Q: What does DFT (r2SCAN) give for LaMoN3 in C2/c?
A: The shear modulus G is 38 GPa and the tensile modulus is 100 GPa.

Task: estimate the DFT (r2SCAN) result for ordered Sn0.25Si0.75 in P-4m2, tetragonal.
Answer: shear modulus G 53 GPa and tensile modulus 129 GPa

Q: What does r2SCAN+rVV10 give for CuZn5 in P-62m, hexagonal?
A: The shear modulus G is 65 GPa and the tensile modulus is 165 GPa.

Task: estimate the r2SCAN+rVV10 result for Ga4GeTe3 in Pm-3m.
Answer: shear modulus G 28 GPa and tensile modulus 71 GPa

Task: estimate the r2SCAN+rVV10 result for CsNdMnS3 in Cmcm, orthorhombic.
Answer: shear modulus G 18 GPa and tensile modulus 44 GPa

Q: What does DFT (r2SCAN) give for BaSiF6 in R-3m, rhombohedral?
A: The shear modulus G is 29 GPa and the tensile modulus is 75 GPa.

Q: What does DFT (r2SCAN) give for ZnIn2GeN4 in Pc?
A: The shear modulus G is 74 GPa and the tensile modulus is 193 GPa.

Q: What does DFT (r2SCAN) give for Co5Al6 in P-3m1, trigonal?
A: The shear modulus G is 108 GPa and the tensile modulus is 261 GPa.

Q: What does DFT (r2SCAN) give for CuAu-I ordered In0.5Ga0.5As?
A: The shear modulus G is 36 GPa and the tensile modulus is 91 GPa.

Q: What does r2SCAN+rVV10 give for Y2GeAs in Cmcm, orthorhombic?
A: The shear modulus G is 54 GPa and the tensile modulus is 133 GPa.

Task: estimate the DFT (r2SCAN) result for TlAg6F12 in R-3, rhombohedral.
Answer: shear modulus G 12 GPa and tensile modulus 35 GPa

Q: What does DFT (r2SCAN) give for Cu2GeTe3 in Imm2?
A: The shear modulus G is 25 GPa and the tensile modulus is 66 GPa.